DFT results

Ag at the Ga position in GaN (charge -1, spin 1/2, about C3v symmetry, nucleus: Ga with 4 N at 1.95 to 1.96 Å, 7.3 Å from the atom with the most spin) was studied in DD-PBE0 on HSE06 geometries, where its quadrupole coupling eQVzz/h of ⁶⁹Ga equals -0.51 MHz and its net spin on the atom (in its Voronoi cell) equals 0.002 electrons.